Formula & Space group & Case & Functional & Remark & Result \\
\hline
Ge (germanium) & Fd-3m & Sb substituting for Ge at an intrinsic stacking fault (ISF) on (111), charge state 0, carrier included as in heavily doped material, relative to the bulk site & r2SCAN (VASP) & not checked against measurements & site energy at 0.4 Å from the fault center (hexagonal stacking) -0.073 eV; site energy at 2.9 Å from the fault center (hexagonal stacking) -0.050 eV; E$_{seg}$ (cubic stacking, 3.7 Å from the fault midplane) -0.033 eV; E$_{seg}$ (cubic stacking, 10.3 Å from the fault midplane) -0.003 eV \\
Ru & Fm-3m & Sb on Ru's site at the intrinsic stacking fault on (111), relative to its site in the bulk & r2SCAN (VASP) & not checked against measurements; the reference site may not be converged & site energy at 1.1 Å from the fault center (hexagonal stacking) 0.781 eV; E$_{seg}$ (cubic stacking, 3.2 Å from the fault midplane) 0.251 eV; E$_{seg}$ (cubic stacking, 5.4 Å from the fault midplane) -0.052 eV; E$_{seg}$ (cubic stacking, 9.8 Å from the fault midplane) -0.049 eV \\
AlP (aluminum phosphide) & F-43m & interstitial copper at an intrinsic stacking fault on the (111) plane, +1 charge state, referenced to its preferred bulk site on the energetically favored side of the polar fault & r2SCAN (VASP) & not checked against measurements; uncertain by about 0.005 eV from the potential step across the fault & E$_{site}$ (0.5 Å from the fault midplane toward the anion face, neighbors: 3 P) 0.234 eV; site energy E$_{site}$ for a position adjacent to 1 P and 1 Al, offset 1.5 Å from the middle of the fault toward the anion-polar face 0.393 eV; site energy E$_{site}$ for a position adjacent to 3 P and 3 Al, offset 1.6 Å from the middle of the fault toward the anion-polar face 0.417 eV; site energy at 1.6 Å from the fault center toward the cation face, next to 3 P and 3 Al 0.397 eV; relative energy of the site coordinated by 3 P, 2.7 Å from the fault centre towards the cation-terminated face 0.218 eV; E$_{site}$ (4.4 Å from the fault midplane toward the anion face, neighbors: 4 P) 0.058 eV \\
InSb & F-43m & Te on Sb's site at the intrinsic stacking fault on (111), charge +1, relative to its site in the bulk on the polar fault's lower-energy side & HSE06 on r2SCAN geometries (VASP) & not checked against measurements; uncertain by about 0.005 eV from the potential step across the fault & site energy at 0.5 Å from the fault center toward the anion face (hexagonal stacking) -0.020 eV; site energy at 3.3 Å from the fault center toward the cation face (hexagonal stacking) -0.011 eV \\
GaP & F-43m & interstitial H at the coherent twin boundary on (111), a rotation twin, charge +1, relative to its lowest site in the bulk on the polar fault's lower-energy side & PBEsol on rescaled r2SCAN geometries (VASP) & not checked against measurements; uncertain by about 0.005 eV from the potential step across the fault & relative energy of the site coordinated by 1 P, 0.1 Å from the fault centre towards the cation-terminated face -0.044 eV \\
GaAs (gallium arsenide) & F-43m & Se_As at the ESF on the (111) plane, +1 charge state, referenced to the corresponding bulk site on the energetically favored side of the polar fault & HSE06 on r2SCAN geometries (VASP) & not checked against measurements; uncertain by about 0.005 eV from the potential step across the fault & segregation energy in a cubic-stacked layer 1.2 Å from the fault centre towards the cation face -0.003 eV; site energy at 2.0 Å from the fault center toward the anion face (hexagonal stacking) -0.021 eV; site energy at 4.5 Å from the fault center toward the cation face (hexagonal stacking) -0.022 eV \\
Cu (copper) & Fm-3m & solute element Si at the (100)-oriented free surface, one Si solute per 7.6 Å of ledge, unreconstructed vicinal (9 -1 1) face with ledges along [011] and terraces 11.4 Å across, energy zero taken as Si embedded mid-terrace in the top layer, replacing one Cu & RPBE on rescaled PBEsol geometries & not checked against measurements & site energy for substitution of a step-edge Cu atom -0.11 eV; site energy E$_{site}$ of an impurity substituting for an outermost-layer Cu atom at the bottom of the step 0.00 eV; site energy as a step-attached adatom (extra Cu atom referenced to the bulk) 0.19 eV; site energy as a terrace adatom (extra Cu atom referenced to the bulk) 0.48 eV \\
AlN & F-43m & N vacancy at the intrinsic stacking fault on (111), charge +1, relative to its site in the bulk on the polar fault's lower-energy side & HSE06 on r2SCAN geometries (VASP) & not checked against measurements; uncertain by about 0.02 eV from the potential step across the fault & site energy at 0.3 Å from the fault center toward the anion face (hexagonal stacking) 0.340 eV; site energy at 2.2 Å from the fault center toward the cation face (hexagonal stacking) 0.117 eV; segregation energy in a cubic-stacked layer 4.7 Å from the fault centre towards the cation face 0.004 eV \\